DFT results

r²SCAN50 gives BaGeN$_{2}$ [I$\bar{4}$2d, #122] a strong optical absorption onset E$_{onset}$ at 10 μm⁻¹ of 7.085 eV, a reflectance R at λ = 589 nm of 12.50 %, an index of refraction at 589 nm of 2.094, a k at 589 nm of 0.000, an index of refraction at 193 nm of 2.570 and a k at 193 nm of 0.000.
r2SCAN gives Rb5CuO2Te [P4/mmm] a strong optical absorption onset E$_{onset}$ at 10 μm⁻¹ of 2.833 eV, a reflectance R at λ = 589 nm of 11.67 %, an index of refraction at 589 nm of 2.038, a k at 589 nm of 0.003, an index of refraction at 193 nm of 1.354 and a k at 193 nm of 1.113.
TASK gives HgPH$_{3}$ [P2$_{1}$/m, #11] a strong optical absorption onset E$_{onset}$ at 10 μm⁻¹ of 3.551 eV, a reflectance R at λ = 589 nm of 12.38 %, an index of refraction at 589 nm of 2.086, a k at 589 nm of 0.000, an index of refraction at 193 nm of 1.370 and a k at 193 nm of 1.202.
HSE06 gives CdMg4O5 [I-4] a strong optical absorption onset E$_{onset}$ at 10 μm⁻¹ of 4.346 eV, a reflectance R at λ = 589 nm of 7.326 %, an index of refraction at 589 nm of 1.742, a k at 589 nm of 0.000, an index of refraction at 193 nm of 1.826 and a k at 193 nm of 0.477.
SCAN gives SnBa$_{4}$S$_{5}$ [I4/m, #87] a strong optical absorption onset E$_{onset}$ at 10 μm⁻¹ of 1.860 eV, an index of refraction at 589 nm of 1.913, an index of refraction at 193 nm of 2.145 and a k at 193 nm of 1.184.
PBEsol gives Pb$_{8}$Se$_{3}$Te$_{4}$S [Pm, #6] a strong optical absorption onset E$_{onset}$ at 10 μm⁻¹ of 1.147 eV, a reflectance R at λ = 589 nm of 65.43 %, an index of refraction at 589 nm of 5.778, a k at 589 nm of 4.573, an index of refraction at 193 nm of 1.264 and a k at 193 nm of 1.593.
PBEsol predicts that Hg2Zn8S2Te3Se5 [C2] has a strong optical absorption onset E$_{onset}$ at 10 μm⁻¹ of 1.823 eV, a reflectance R at λ = 589 nm of 28.10 %, an index of refraction at 589 nm of 3.147, a k at 589 nm of 0.556, an index of refraction at 193 nm of 1.990 and a k at 193 nm of 2.178.
HLE16 predicts that Cu2GaAlS4 [Fmm2] has a strong optical absorption onset E$_{onset}$ at 10 μm⁻¹ of 3.224 eV, a reflectance R at λ = 589 nm of 17.95 %, an index of refraction at 589 nm of 2.469, a k at 589 nm of 0.050, an index of refraction at 193 nm of 2.232 and a k at 193 nm of 1.629.
DD-r²SCANH predicts that Cr$_{2}$In$_{3}$ScO$_{12}$ [Amm2, #38] has a strong optical absorption onset E$_{onset}$ at 10 μm⁻¹ of 4.106 eV, a reflectance R at λ = 589 nm of 14.98 %, an index of refraction at 589 nm of 2.263, a k at 589 nm of 0.000, an index of refraction at 193 nm of 2.184 and a k at 193 nm of 1.238.
B3PW91 predicts that AlCu$_{2}$BS$_{4}$ [C2, #5] has a strong optical absorption onset E$_{onset}$ at 10 μm⁻¹ of 4.398 eV, a reflectance R at λ = 589 nm of 18.79 %, an index of refraction at 589 nm of 2.530, a k at 589 nm of 0.000, an index of refraction at 193 nm of 2.480 and a k at 193 nm of 1.401.
r2SCAN predicts that Sr$_{2}$CsSbO$_{5}$ [Immm, #71] has a strong optical absorption onset E$_{onset}$ at 10 μm⁻¹ of 4.545 eV, a reflectance R at λ = 589 nm of 10.24 %, an index of refraction at 589 nm of 1.941, a k at 589 nm of 0.000, an index of refraction at 193 nm of 2.291 and a k at 193 nm of 0.246.
HSE06 gives Ag$_{2}$BeSiTe$_{2}$Se$_{2}$ [C2, #5] a strong optical absorption onset E$_{onset}$ at 10 μm⁻¹ of 2.966 eV, a reflectance R at λ = 589 nm of 23.71 %, an index of refraction at 589 nm of 2.898, a k at 589 nm of 0.005, an index of refraction at 193 nm of 2.095 and a k at 193 nm of 1.925.
HSE06 gives Cd4ZnHgS6 [Cm] a strong optical absorption onset E$_{onset}$ at 10 μm⁻¹ of 3.130 eV, a reflectance R at λ = 589 nm of 20.00 %, an index of refraction at 589 nm of 2.577, a k at 589 nm of 0.300, an index of refraction at 193 nm of 2.809 and a k at 193 nm of 1.461.
rSCAN gives Mo$_{2}$ZrO$_{8}$ [C2/m, #12] a strong optical absorption onset E$_{onset}$ at 10 μm⁻¹ of 3.635 eV, a reflectance R at λ = 589 nm of 14.62 %, an index of refraction at 589 nm of 2.238, a k at 589 nm of 0.000, an index of refraction at 193 nm of 2.178 and a k at 193 nm of 0.928.
r2SCAN gives Ga$_{3}$ScN$_{4}$ [P$\bar{4}$3m, #215] a strong optical absorption onset E$_{onset}$ at 10 μm⁻¹ of 3.861 eV, a reflectance R at λ = 589 nm of 18.86 %, an index of refraction at 589 nm of 2.535, a k at 589 nm of 0.000, an index of refraction at 193 nm of 2.722 and a k at 193 nm of 2.050.
AK13 predicts that Mg5BeS3Te3 [Cm] has a strong optical absorption onset E$_{onset}$ at 10 μm⁻¹ of 4.919 eV, a reflectance R at λ = 589 nm of 12.52 %, an index of refraction at 589 nm of 2.095, a k at 589 nm of 0.000, an index of refraction at 193 nm of 2.793 and a k at 193 nm of 1.720.
HSE06 predicts that Tl2CdTiO4 [I-4] has a strong optical absorption onset E$_{onset}$ at 10 μm⁻¹ of 3.553 eV, a reflectance R at λ = 589 nm of 13.87 %, an index of refraction at 589 nm of 2.187, a k at 589 nm of 0.000, an index of refraction at 193 nm of 2.233 and a k at 193 nm of 1.000.
LC-ωPBE gives ZrTiS$_{4}$ [C2/c, #15] a strong optical absorption onset E$_{onset}$ at 10 μm⁻¹ of 6.414 eV, a reflectance R at λ = 589 nm of 16.85 %, an index of refraction at 589 nm of 2.392, a k at 589 nm of 0.000, an index of refraction at 193 nm of 3.763 and a k at 193 nm of 0.145.
r2SCAN predicts that CaAl2O4 [P21/m] has a strong optical absorption onset E$_{onset}$ at 10 μm⁻¹ of 6.423 eV, a reflectance R at λ = 589 nm of 7.566 %, an index of refraction at 589 nm of 1.759, a k at 589 nm of 0.000, an index of refraction at 193 nm of 2.161 and a k at 193 nm of 0.148. Experiment gives CaAl2O4 (P21/c) a refractive index of 1.643 (at 589 nm).
PBEsol gives Pb$_{2}$SeTe [I4$_{1}$/amd, #141] a strong optical absorption onset E$_{onset}$ at 10 μm⁻¹ of 1.150 eV, a reflectance R at λ = 589 nm of 69.45 %, an index of refraction at 589 nm of 5.706, a k at 589 nm of 5.453, an index of refraction at 193 nm of 1.427 and a k at 193 nm of 1.616.
HSE06 predicts that monoclinic BiBa$_{2}$SbO$_{6}$ has a strong optical absorption onset E$_{onset}$ at 10 μm⁻¹ of 3.942 eV, a reflectance R at λ = 589 nm of 14.26 %, an index of refraction at 589 nm of 2.213, a k at 589 nm of 0.000, an index of refraction at 193 nm of 2.044 and a k at 193 nm of 0.827.
PBEsol gives ScAsO$_{4}$ [P2$_{1}$/c, #14] a strong optical absorption onset E$_{onset}$ at 10 μm⁻¹ of 3.484 eV, a reflectance R at λ = 589 nm of 16.76 %, an index of refraction at 589 nm of 2.386, a k at 589 nm of 0.001, an index of refraction at 193 nm of 2.057 and a k at 193 nm of 0.959.
r2SCAN predicts that orthorhombic ZnCu$_{2}$GeS$_{4}$ has a strong optical absorption onset E$_{onset}$ at 10 μm⁻¹ of 2.282 eV, a reflectance R at λ = 589 nm of 26.54 %, an index of refraction at 589 nm of 3.079, a k at 589 nm of 0.357, an index of refraction at 193 nm of 2.484 and a k at 193 nm of 1.646. Measurements on ZnCu2GeS4 (phase not stated) find a refractive index of 2.65 (at 886 nm, at photon energy 1.4 eV).
HSE06 gives BiLiNa$_{2}$O$_{4}$ [Fmmm, #69] a strong optical absorption onset E$_{onset}$ at 10 μm⁻¹ of 3.219 eV, a reflectance R at λ = 589 nm of 12.24 %, an index of refraction at 589 nm of 2.076, a k at 589 nm of 0.000, an index of refraction at 193 nm of 2.024 and a k at 193 nm of 1.064.
TASK predicts that CuAgHgSiSe2Te2 [Aem2] has a strong optical absorption onset E$_{onset}$ at 10 μm⁻¹ of 1.777 eV, a reflectance R at λ = 589 nm of 32.14 %, an index of refraction at 589 nm of 3.223, a k at 589 nm of 1.079, an index of refraction at 193 nm of 1.980 and a k at 193 nm of 1.501.
r2SCAN gives Cu$_{2}$GeTeSe$_{2}$ [Cmc2$_{1}$, #36] a strong optical absorption onset E$_{onset}$ at 10 μm⁻¹ of 1.087 eV, a reflectance R at λ = 589 nm of 35.59 %, an index of refraction at 589 nm of 3.226, a k at 589 nm of 1.474, an index of refraction at 193 nm of 2.085 and a k at 193 nm of 1.778.
RS-DDH gives TaVO5 [P4/n] a strong optical absorption onset E$_{onset}$ at 10 μm⁻¹ of 4.566 eV, a reflectance R at λ = 589 nm of 14.91 %, an index of refraction at 589 nm of 2.258, a k at 589 nm of 0.000, an index of refraction at 193 nm of 2.531 and a k at 193 nm of 1.683.
mBEEF predicts that BaTeS3 [Pnma] has a strong optical absorption onset E$_{onset}$ at 10 μm⁻¹ of 2.570 eV, a reflectance R at λ = 589 nm of 27.11 %, an index of refraction at 589 nm of 3.173, a k at 589 nm of 0.000, an index of refraction at 193 nm of 2.385 and a k at 193 nm of 1.454.
r2SCAN gives Cd$_{4}$ZnSe$_{4}$S [I$\bar{4}$, #82] a strong optical absorption onset E$_{onset}$ at 10 μm⁻¹ of 2.877 eV, a reflectance R at λ = 589 nm of 21.22 %, an index of refraction at 589 nm of 2.679, a k at 589 nm of 0.260, an index of refraction at 193 nm of 1.843 and a k at 193 nm of 1.750.
HSE06 gives CuMg$_{2}$F$_{8}$ [C2/m, #12] a strong optical absorption onset E$_{onset}$ at 10 μm⁻¹ of 2.046 eV, a reflectance R at λ = 589 nm of 21.47 %, an index of refraction at 589 nm of 2.574, a k at 589 nm of 0.581, an index of refraction at 193 nm of 0.445 and a k at 193 nm of 0.127.
mBJ gives BaCaAl4O8 [Pm] a strong optical absorption onset E$_{onset}$ at 10 μm⁻¹ of 7.200 eV, a reflectance R at λ = 589 nm of 6.827 %, an index of refraction at 589 nm of 1.707, a k at 589 nm of 0.000, an index of refraction at 193 nm of 1.980 and a k at 193 nm of 0.026.
r2SCAN predicts that Si$_{2}$AsNO [P2$_{1}$, #4] has a strong optical absorption onset E$_{onset}$ at 10 μm⁻¹ of 3.380 eV, a reflectance R at λ = 589 nm of 19.40 %, an index of refraction at 589 nm of 2.574, a k at 589 nm of 0.000, an index of refraction at 193 nm of 2.145 and a k at 193 nm of 1.607.